First-principles data

At the r2SCAN+rVV10//rev-vdW-DF2 level, conversion of the ring species cyclo[CH2CH2CH2CH2CH2CH2]* to cyclo[CH2CH2CH2CH2CH2CH]* with release of H* onto Ir(211) (remark: not checked against measurements) shows a reaction energy with each species adsorbed separately of -0.81 eV.
According to RPBE//rev-vdW-DF2, the reaction Ti(HN(CH3)2)(N(CH3)2)(NH)* → Ti(N(CH3)2)(NH)* + HN(CH3)2* on N/Ti-terminated TiN(100) (remark: this method puts whole depositions too far uphill) has a reaction energy with each species adsorbed separately of 0.18 eV.
At the CCSD(T)//ωB97X-D3(BJ) level, the gas-phase dissociation ZrMeCl2 → ZrCl2 + CH3 (remark: not checked against measurements) shows a ΔE_diss(0 K) of 3.16 eV.
According to r2SCAN+rVV10//rev-vdW-DF2, the surface reaction CHCHCHCC(ad) → CHCHCH(ad) + C2(ad) on Si-terminated CoSi2(111) after deposition of 16.1 Si atoms/nm² (in-plane cell area 1.12 nm²) (remark: the same calculation in rev-vdW-DF2 missed its lab check on clean surfaces' barriers; the surface itself rearranges) has a transition-state energy relative to the adsorbed reactant of 1.78 eV and a transition-state destabilization relative to the clean surface, both energies referenced to the gas (positive = less stable) of 1.22 eV.